Simulation summary

SiCl4 adsorbed on fluorinated rutile TiO2(110), with 5.2 terminal F and 5.2 bridging F per nm², coverage 0.87 per nm², intact / r²SCAN+rVV10 (remark: the surface is metastable, as it has a lower form) / shortest nonbonded distance from adsorbate Cl to surface F 3.07 Å / largest change in Si-Cl bond length on adsorption -0.003 Å
atomic Cl adsorbed on fluorinated rutile GeO2(110), with 5.6 terminal F and 5.6 bridging F per nm², coverage 0.93 per nm² / r²SCAN+rVV10 / shortest nonbonded distance from adsorbate Cl to surface F 2.79 Å